First-principles data

a single Mo adatom on Ru(0001) with 0.25 ML Au substituted into the top layer was studied in r2SCAN+rVV10 (remark: the slab's magnetism may be an artefact; the added element's arrangement is assumed), where its d$_{TS}$(ad–Ru), shortest, lowest-barrier hop equals 2.16 Å, its z$_{TS}$ − z$_{top}$(clean) for the lowest-barrier hop equals 1.73 Å, its Bader charge at the saddle point of the lowest-barrier hop equals 0.60 e and its absolute Hirshfeld spin moment of the adatom at the saddle point of the easiest hop equals 2.17 μ_B.